DFT results

1. Zr2CoBi [P21/m]: DFT-r2SCAN second-order elastic constant C46 12.2 GPa
2. ordered W0.5Mo0.5S2 [Amm2]: r2SCAN+rVV10 (remark: elastically unstable) second-order elastic constant C11 240 GPa, second-order elastic constant C12 16.3 GPa, second-order elastic constant C13 59.4 GPa, second-order elastic constant C22 42.7 GPa, second-order elastic constant C23 6.3 GPa, second-order elastic constant C33 239 GPa
3. Sb1 Se2 Te3 Y6 [C2/m]: r2SCAN+rVV10 second-order elastic constant C11 115 GPa, second-order elastic constant C12 40.7 GPa, second-order elastic constant C13 55.2 GPa, second-order elastic constant C22 116 GPa, second-order elastic constant C23 57.3 GPa, second-order elastic constant C33 102 GPa
4. As1 Cd2 P3 Si2 [C2]: DFT-r2SCAN second-order elastic constant C44 51.2 GPa, second-order elastic constant C55 33.8 GPa, second-order elastic constant C66 54.7 GPa, second-order elastic constant C15 -18.2 GPa, second-order elastic constant C25 3.2 GPa, second-order elastic constant C35 10.1 GPa
5. Sr2Zn7Ga [P-4m2]: DFT-r2SCAN second-order elastic constant C11 101 GPa, second-order elastic constant C12 18.3 GPa, second-order elastic constant C13 47.6 GPa, second-order elastic constant C33 81.0 GPa, second-order elastic constant C44 33.3 GPa, second-order elastic constant C66 22.0 GPa
6. CaNi2O3(O2) [Pmmn]: r2SCAN+U second-order elastic constant C11 259 GPa, second-order elastic constant C12 62.5 GPa, second-order elastic constant C13 80.8 GPa, second-order elastic constant C22 178 GPa, second-order elastic constant C23 42.5 GPa, second-order elastic constant C33 133 GPa
7. Ca2 Ir1 Ru1 Si2 [P-4m2]: DFT-r2SCAN second-order elastic constant C11 214 GPa, second-order elastic constant C12 66.6 GPa, second-order elastic constant C13 44.2 GPa, second-order elastic constant C33 83.7 GPa, second-order elastic constant C44 43.3 GPa, second-order elastic constant C66 101 GPa
8. TlEuMo2O8 [Pbcn]: DFT-r2SCAN second-order elastic constant C44 12.1 GPa, second-order elastic constant C55 28.7 GPa, second-order elastic constant C66 6.2 GPa